Calculated properties

Calculations on the gas-phase dissociative ionization e⁻ + GaEt → Ga⁺ + C2H5 + 2 e⁻ with CCSD(T)//ωB97X-D3(BJ) (remark: not checked against measurements) yield a thermochemical threshold at 0 K of 8.41 eV. Calculations on the gas-phase reaction Zr(OMe)3(SH) → Zr(OMe)3 + SH with PBE0-D3(BJ) yield a Zr-S bond length to the leaving ligand in the reactant of 2.494 Å, a total Mayer-Wiberg bond order to the leaving ligand of 0.90, a relaxed force constant of the breaking bond of 165 N/m, a q_Bader(leaving ligand) in the reactant of -0.63 e and a vertical electronic dissociation energy (unrelaxed fragments) of 405 kJ/mol. Calculations on the band of the Si-N stretch of NH2 bonded to Si (mixed with the motion of the slab's own bonds; rock of NH2 bonded to Si; 2 modes per cell) at the reacting site before the step N-H* + HfCl4 → N-HfCl3* + HCl on (101) facet of SiO2 (α-cristobalite) terminated by NH2 at an areal density of 4.9 nm⁻² (1.6 nm² supercell) with r2SCAN+rVV10 (remark: such values missed their lab check in r2SCAN+rVV10; one of several forms of this termination) yield a harmonic vibrational frequency of the band's lowest mode of 871 cm⁻¹, an ω_harm (highest mode of the band) of 899 cm⁻¹, an ω_harm for an E-field along the surface normal of 899 cm⁻¹ and a harmonic wavenumber for an electric field parallel to the surface of 876 cm⁻¹. With r2SCAN on HSE06 geometries, we obtain for a defect pair of C replacing N and C replacing N in β-Si3N4 (charge -1, spin 1/2, on the N site with 3 Si at a mean 1.73 Å and the N site with 3 Si at a mean 1.73 Å, about C3h symmetry, nucleus: Si with 4 N at 1.70 to 1.74 Å, 4.3 Å from the atom with the most spin, mean of 3 alike) (remark: this charge is never the stable one) a site spin magnetisation (Voronoi-cell integration) of -0.001 electrons. Calculations on Cr replacing Al in wurtzite AlN (charge state +1, 2 unpaired electrons, free-carrier scattering neglected, defect concentration 1 × 10²⁰ cm⁻³) with HSE06 (partly with r2SCAN force constants) + T-matrix and Boltzmann transport (remark: the same calculation in r2SCAN missed its lab check on dopants that give free carriers; the defect's scattering is probably a little low; leaves out scattering by the defect's spin or reorientation) yield a mean inverse phonon lifetime at 2 THz from defect-induced force-constant changes alone of 0.077 ns⁻¹, a mean inverse phonon lifetime at 3 THz from defect-induced force-constant changes alone of 0.38 ns⁻¹, a mean inverse phonon lifetime at 4 THz from defect-induced force-constant changes alone of 1.1 ns⁻¹, a mean inverse phonon lifetime at 6 THz from defect-induced force-constant changes alone of 6.7 ns⁻¹, a mean inverse phonon lifetime at 8 THz from defect-induced force-constant changes alone of 28 ns⁻¹ and a mean inverse phonon lifetime at 12 THz from defect-induced force-constant changes alone of 24 ns⁻¹. Calculations on a Si interstitial defect in orthorhombic GeAsSe (Pnna, No. 52) with HSE06 hybrid DFT (remark: a further charge may be stable; a charge may not be stable; a lower state may be missing; this method missed its lab check) yield a most positive stable charge state of 4 e. Calculations on Ti2InC MAX phase (geometry optimized at the r²SCAN level) with DFT (PBEsol) yield a Sharvin conductance per unit area through the (0001) plane of 0.151 ×10¹⁵ S/m², a Sharvin conductance per unit area through the (10-10) plane of 0.462 ×10¹⁵ S/m², a Sharvin conductance per unit area through the (11-20) plane of 0.434 ×10¹⁵ S/m² and a Sharvin conductance per unit area through the (10-11) plane of 0.456 ×10¹⁵ S/m². Calculations on the asymmetric 35.4° grain boundary (1 -4 1)/(-11 -4 5) (Σ27) in fcc Rh with PBEsol + Landauer transport (remark: the same calculation in r2SCAN missed its lab check) yield an AR of 0.456 fΩ m², an average electron reflection coefficient, incident from the (1 -4 1) grain of 51.8 %, an average electron reflection coefficient, incident from the (-11 -4 5) grain of 51.4 % and a specific Landauer conductance (per unit area) of 1.132 ×10¹⁵ S/m². Calculations on Al on Hf's site in a stack of monoclinic HfO2(010) between Mo(110) electrodes with 5.6 more O per nm² (3.3 Å from the electrode's outer plane at interface 1, in the monoclinic HfO2, at a site bonded to 7 O, 9.4×10¹³ per cm²) with DFT (PBEsol) (remark: one site in one model; includes another atom's leaving its site; only its sign was checked against measurements) yield a ΔΦ_e, positive for increasing effective work function of 0.04 eV. Calculations on a pair of neutral Ar and Ti atoms in vacuum (lowest-energy state found, ratio of the interatomic potential to the unscreened nuclear repulsion) with scalar-relativistic r2SCAN (remark: not checked against measurements) yield a screening function at an interatomic distance of 0.5 Å of 0.0755, a screening function at an interatomic distance of 0.6 Å of 0.0545 and a screening function at an interatomic distance of 0.7 Å of 0.0396. With r2SCAN-D4//ωB97X-D3(BJ), we obtain for the gas-phase EI fragmentation SnH2I2 + e⁻ → [SnH2I]⁺ + I + 2e⁻ (remark: not checked against measurements) a thermochemical threshold at 0 K of 10.22 eV. Calculations on MoOBr3* → MoBr3* + O* on Mo(111) with r2SCAN+rVV10//rev-vdW-DF2 (remark: this method puts whole depositions too far uphill) yield a surface reaction energy ΔE, each adsorbate in its own cell of -1.81 eV. With B2GP-PLYP-D3(BJ)//ωB97X-D3(BJ), we obtain for e + Sb(SH) → Sb+ + SH- + e (ion-pair production, gas phase) (remark: not checked against measurements; an atom's spin-orbit lowering may be too small) a thermochemical threshold at 0 K of 8.77 eV. With r2SCAN-D4//ωB97X-D3(BJ), we obtain for gaseous Ni(PF3) (name: (trifluorophosphine)nickel) (remark: not checked against measurements; the double hybrid and the other functionals disagree) a vertical ionization energy of 8.09 eV and an IE_ad of 7.68 eV. Calculations on the reaction O(g) → O(surface) on copper (110) surface, bare before adsorption, with 2.8 × 10¹⁴ O atoms/cm² adsorbed (surface unit cell of 0.72 nm²) with r2SCAN+rVV10 (remark: this method missed its lab check; a rebuilt layer, which a real surface needn't reach) yield an average reaction energy from zero to this coverage of -4.87 eV. With r2SCAN meta-GGA, we obtain for tetragonal BaTiO3 (P4mm, No. 99) (tetragonal perovskite structure, in tension along [100], other stresses relaxed) (remark: in r2SCAN the structure is unstable, or nearly so, even before it's strained) a volume change at 1% tensile strain of 0.2 %, a volume change at 2.5% tensile strain of 0.7 %, a volume change at 5% tensile strain of 1.6 %, a volume change at 7.5% tensile strain of 2.8 %, a volume change at 10% tensile strain of 4.2 % and a volume change at 12.5% tensile strain of 5.6 %.